DFT results

We ran LDA on SnMoTe4 (space group P2_1/m, No. 11) (under 2 GPa pressure) and found that its N(E) within ~0.4 eV of EF is 0.597 states/eV per atom.